Calculated properties

1. Tl2IBr (space group Amm2): r2SCAN+rVV10 hole effective mass in the heaviest direction 8.07 mₑ, splitting between the top two valence bands at the VBM 0.69 eV, minimum CB to CB+1 separation ΔE_min around the CBM 0.52 eV, closest approach in energy of the top valence band to the next lower band around the VBM 0.29 eV
2. Li2SiS3 (space group Cmc21): r2SCAN+rVV10 mean atomic volume 19.3 Å³ per atom
3. NaAgCo2O4 (space group P-6m2): r2SCAN+U ρ 6.41 g/cm³, E_compound − E_competing phases 6 meV/atom
4. AsTeI (space group C2/m): r2SCAN, of the electrons alone, at long wavelengths birefringence magnitude 1.428, refractive index 3.559
5. RbLiSe (space group P4/nmm): HSE06 theoretical Eg (direct) 3.45 eV
6. BaCdSiTe4 (space group I-4): r2SCAN+rVV10 net magnetic moment μ 0.00 μ_B/atom
7. CdSbSe2I (space group C2/m): r2SCAN, of the electrons alone, at long wavelengths refractive index 3.018, birefringence magnitude 0.684
8. MgAg6In (space group Fm-3m): r2SCAN mean atomic volume 17.9 Å³ per atom
9. galena (lead sulphide): G0W0 with spin-orbit coupling theoretical Eg 0.50 eV [measured: band gap 0.41 eV (bulk)]
10. Ti2AlB2 (space group P-6m2), compare: mixture: RPBE against the same mixture E_RPBE(compound) − E_RPBE(competing-phase mixture) 4 meV/atom
11. K2SiH3F3 (space group R3m): r2SCAN+rVV10 ρ 2.30 g/cm³, cohesive energy of the solid 3.68 eV/atom
12. ZnS2 (space group Pa-3): r2SCAN net magnetic moment μ 0.00 μ_B/atom
13. germanium oxide (GeO2) (space group P41212): HSE06 theoretical Eg 5.43 eV [measured: GeO2 (rutile, P42/mnm): band gap 4.68 eV]
14. Li2HgSn (space group P4/mmm): LDA mean atomic volume 17.5 Å³ per atom
15. Ag5PS4Cl2 (space group Amm2): r2SCAN (remark: without LO-TO splitting) highest Γ-point phonon frequency 510 cm⁻¹
16. (NO2F)(ClF5) (space group Cmc21): r2SCAN+rVV10 formation energy -0.64 eV/atom